First-principles data

crystal & symmetry & case & method & remark & result \\
\hline
wurtzite gallium nitride & - & B on the Ga site adjacent to a native Ga interstitial, charge 0, Cs symmetry, local vibrational mode: the 2nd highest of 4, mostly of atoms other than the defect's B & PBEsol at r²SCAN's lattice & - & harmonic frequency 762 cm^-1 \\
wurtzite aluminum nitride & - & H interstitial defect adjacent to a native N interstitial, charge +1, C1 symmetry, local vibrational mode: the highest of 4, mainly a stretch of N-H & PBEsol at r²SCAN's lattice & - & harmonic frequency 2989 cm^-1 \\
HfSiO4 & I41/amd & N on O's site next to a vacancy of O, charge +3, C1 symmetry, local vibrational mode: the 2nd highest of 2, in a phonon gap & PBEsol at r²SCAN's lattice & its lab check passed, but had no case like this & harmonic frequency 745 cm^-1 \\
OH-terminated α-Al2O3(0001) with 15.3 bridging OH nm⁻² & - & band of the O-H stretch of OH bonded to two Al (one mode per cell) at the reacting site before the step O-SiMe3* + Al2Me6 → O-Al2Me5* + SiMe4 (earlier: SiMe3(NMe2) binds at O-H and loses NMe2 as HNMe2), supercell cross-section 1.4 nm² & r²SCAN+rVV10 & such values missed their lab check in r2SCAN+rVV10 & harmonic vibrational frequency 3859 cm^-1; anharmonic wavenumber estimated from a Morse potential 3671 cm^-1; vibrational wavenumber in the harmonic approximation with hydrogen exchanged for deuterium 2809 cm^-1 \\
bare amorphous InGaZnO4 & - & band of the rock of CH3 bonded to Ga (mixed with the rock of CH3 bonded to Al; 2 modes per cell) at the reacting site before the step AlMe2* → AlMe* + Me* (earlier: AlMe3 monomer dissociates at its bond to Me), 1.2 nm² cell & DFT (PBEsol) & such values missed their lab check in r2SCAN+rVV10; one small patch, and a learned potential made the glass & ω_harm (intensity-weighted mean) 725 cm^-1 \\
pristine Ru(0001) slab & - & band of the rock of CH3 bonded to C (mixed with the symmetric N-C stretch of CH bonded to two C and N; the 4th highest in wavenumber of 5 such; one mode per cell) at the reacting site after the step SiH3(NiPr2) → SiH3* + NiPr2*, supercell cross-section 1.0 nm² & rev-vdW-DF2 & such values missed their lab check in r2SCAN+rVV10; the product may have lower forms & harmonic vibrational frequency 645 cm^-1 \\
α-cristobalite SiO2(101) with 4.9 single silanols per nm² & - & band of the Si-O stretch of OH bonded to In and Si (mixed with the motion of the slab's own bonds; one mode per cell) at the reacting site before the step In-O-H* + HfCl4 → In-O-HfCl3* + HCl (earlier: InMe3 binds at O-H and loses Me as CH4, then H2O replaces the grafted group's Me with OH, releasing CH4 (twice)), 1.6 nm² cell & DFT (PBEsol) & such values missed their lab check in r2SCAN+rVV10 & harmonic vibrational frequency 821 cm^-1 \\
monoclinic zirconia & - & Si on the Zr site adjacent to a Zr vacancy, charge -4, C1 symmetry, local vibrational mode: the 2nd highest of 3, mainly a stretch of O-Si & r2SCAN meta-GGA & its lab check passed, but had no case like this & harmonic frequency 1018 cm^-1; harmonic LVM frequency ω with ³⁰Si instead of ²⁸Si as the defect Si atom 1011 cm^-1; harmonic frequency ω with an O atom 1.58 Å away from the defect's Si labeled as ¹⁸O instead of ¹⁶O 984 cm^-1 \\
pristine Cu(110) slab & - & band of the symmetric N-C stretch of CH3 bonded to N (one mode per cell) at the reacting site after the step SiMe3(NMe2) → SiMe3* + NMe2*, supercell cross-section 1.1 nm² & rev-vdW-DF2 & such values missed their lab check in r2SCAN+rVV10; the product may have lower forms & harmonic vibrational frequency 911 cm^-1 \\
Ge(100)-(2×1), with one H on each dimer atom & - & band of the C-H stretch of CH2 bonded to C and N (the lower in wavenumber of 2 such; one mode per cell) at the reacting site after the step Ge-H* + Hf(NEtMe)4 → Ge-NEtMe* + HfH(NEtMe)3, 1.3 nm² cell & rev-vdW-DF2 & the product may have lower forms & harmonic vibrational frequency 2808 cm^-1 \\
Ir(111) with 0.25 ML of O in fcc hollows, (2×2) & - & band of the bend of CH bonded to two C and Pt (mixed with the bend of CH bonded to two C, Ir and Pt; the 2nd highest in wavenumber of 6 such; one mode per cell) at the reacting site after the step Pt(MeCp)Me3 → C9H15Pt* + H* (Pt(MeCp)Me3 dissociates at a C-H bond of the ring's methyl), supercell cross-section 1.0 nm² & r²SCAN+rVV10 & such values missed their lab check in r2SCAN+rVV10; the product may have lower forms & harmonic vibrational frequency 1245 cm^-1; vibrational wavenumber in the harmonic approximation with hydrogen exchanged for deuterium 986 cm^-1 \\
bare C-type (bixbyite) In2O3(111) & - & band of the Mo-Cl stretch of Cl bonded to Mo (one mode per cell) at the reacting site after the step MoO2Cl2 → MoO2Cl* + Cl*, supercell cross-section 1.8 nm² & r²SCAN+rVV10 & such values missed their lab check in r2SCAN+rVV10; other bonds also changed, which the equation doesn't show; noisy force constants; the product may have lower forms & harmonic vibrational frequency 454 cm^-1 \\
4H-silicon carbide & - & Mg on the Si site adjacent to a C vacancy, 4H polytype, charge -1, Cs symmetry, local vibrational mode: the highest of 3, mostly of atoms other than the defect's Mg, in a phonon gap & r2SCAN meta-GGA & its lab check passed, but had no case like this & harmonic frequency 701 cm^-1; ω_harm (²⁶Mg substituted for ²⁴Mg at the defect Mg) 700 cm^-1 \\
cubic Y2O3 & Ia-3 & vacancy of Y next to interstitial H, charge -2, C1 symmetry, local vibrational mode: the highest of 3 found about its light atoms, mainly a stretch of O-H & PBEsol at r²SCAN's lattice & - & harmonic frequency 3442 cm^-1 \\
hydroxylated monoclinic HfO2(001) slab carrying 7.6 bridging OH groups per square nanometer & - & band of the bend of OH bonded to two Hf (mixed with the antisymmetric Hf-O stretch of OH bonded to two Hf; the 5th highest in wavenumber of 5 such; one mode per cell) at the reacting site before the step O-H* + HfCl4 → O-HfCl3* + HCl, supercell cross-section 1.1 nm² & rev-vdW-DF2 & such values missed their lab check in r2SCAN+rVV10; less sure, as it couples to atoms that were held & harmonic vibrational frequency 420 cm^-1 \\
diamond (carbon) & - & B substitutional adjacent to a Mg substitutional, charge 0, Cs but nearly C3v symmetry, local vibrational mode: the highest of 2, mainly a stretch of C-B & PBEsol at r²SCAN's lattice & - & harmonic frequency 1377 cm^-1 \\